Calculated properties

HSE06 hybrid DFT predicts that monoclinic Cd2Ge3O8 [No. 12] (-1.2% uniaxial strain along [100]) has a computed E_gap of 3.58 eV.
GGA-PBEsol predicts that pyrochlore-type La2Zr2O7 (+2.4% biaxial strain in the (111) plane, other dimensions held) has a computed E_gap of 3.88 eV.